Simulation summary

crystal, system, functional, remark, result
InGaZnO4 in a low-density amorphous state at 5.24 g/cm³, hydroxyl's O at interstitial H (charge +1), r2SCAN with a full core hole, such values missed their lab check; a learned potential made the glass; some sites aren't minima in HSE06; some sites include a lasting rearrangement of the glass, "shift of the intensity-weighted mean energy of the oxygen K-edge absorption from the same atom's defect-free value, averaged across 16 sites 0.79 eV; ΔE_centroid (O K-edge XAS, same atom with defect minus without, min over 16 sites) 0.46 eV; ΔE_centroid (O K-edge XAS, same atom with defect minus without, max over 16 sites) 1.09 eV; O K-edge XAS centroid shift std. dev. (1σ, 16 sites) 0.18 eV; defect-induced shift of the O K-edge XANES centroid for the same atom (mean of the 3 sites with 1 Ga + 1 Zn coordination) 0.77 eV; defect-induced shift of the O K-edge XANES centroid for the same atom (mean of the 3 sites with 2 In + 1 Zn coordination) 0.73 eV"
amorphous oxide with a metal composition of In:Ga:Zn = 3:1:2, O atom (of those within 4 Å) whose 1s level changes most at an O vacancy (charge +2), r2SCAN with half a core hole, such values missed their lab check; a learned potential made the glass; some sites include a lasting rearrangement of the glass, "shift of the intensity-weighted mean energy of the oxygen K-edge absorption from the same atom's defect-free value, averaged across 16 sites -0.06 eV; ΔE_centroid (O K-edge XAS, same atom with defect minus without, min over 16 sites) -0.39 eV; ΔE_centroid (O K-edge XAS, same atom with defect minus without, max over 16 sites) 0.43 eV; O K-edge XAS centroid shift std. dev. (1σ, 16 sites) 0.21 eV"
amorphous oxide with a metal composition of In:Ga:Zn = 5:1:3, hydroxyl's O at interstitial H (charge +1), r2SCAN with a full core hole, such values missed their lab check; a learned potential made the glass; some sites aren't minima in HSE06; some sites include a lasting rearrangement of the glass, "shift of the intensity-weighted mean energy of the oxygen K-edge absorption from the same atom's defect-free value, averaged across 16 sites 0.97 eV; ΔE_centroid (O K-edge XAS, same atom with defect minus without, min over 16 sites) 0.31 eV; ΔE_centroid (O K-edge XAS, same atom with defect minus without, max over 16 sites) 1.27 eV; O K-edge XAS centroid shift std. dev. (1σ, 16 sites) 0.25 eV; defect-induced shift of the O K-edge XANES centroid for the same atom (mean of the 6 sites with 2 In + 1 Zn coordination) 0.78 eV; shift of the centroid of the O K-edge absorption (relative to the same atom without the defect, mean over the 5 sites where it's bonded to 3 In) 1.12 eV"
amorphous oxide with a metal composition of In:Ga:Zn = 1:1:2, O atom (of those within 4 Å) whose 1s level changes most at an O vacancy (charge 0), r2SCAN with a full core hole, such values missed their lab check; a learned potential made the glass; some sites may ionize in a larger cell; some sites aren't minima in HSE06; some sites include a lasting rearrangement of the glass, "shift of the intensity-weighted mean energy of the oxygen K-edge absorption from the same atom's defect-free value, averaged across 16 sites -0.01 eV; ΔE_centroid (O K-edge XAS, same atom with defect minus without, min over 16 sites) -0.38 eV; ΔE_centroid (O K-edge XAS, same atom with defect minus without, max over 16 sites) 0.67 eV; O K-edge XAS centroid shift std. dev. (1σ, 16 sites) 0.23 eV"
Ga2O3 in the amorphous state, O atom (of those within 4 Å) whose 1s level changes most at an O vacancy (charge +2), r2SCAN with a full core hole, such values missed their lab check; a learned potential made the glass; some sites aren't minima in HSE06; some sites include a lasting rearrangement of the glass, "shift of the intensity-weighted mean energy of the oxygen K-edge absorption from the same atom's defect-free value, averaged across 16 sites -0.11 eV; ΔE_centroid (O K-edge XAS, same atom with defect minus without, min over 16 sites) -0.51 eV; ΔE_centroid (O K-edge XAS, same atom with defect minus without, max over 16 sites) 0.55 eV; O K-edge XAS centroid shift std. dev. (1σ, 16 sites) 0.31 eV"